4H-SiC, (Nᵢ + Nᵢ) complex, 4H, charge state +1, S = 1/2, approximately C1 symmetry / PBEsol on HSE06 geometries (remark: this charge is never the stable one) / integrated spin density summed over all C sites 0.43 electrons / integrated spin density summed over all N sites 0.33 electrons / integrated spin density summed over all Si sites 0.24 electrons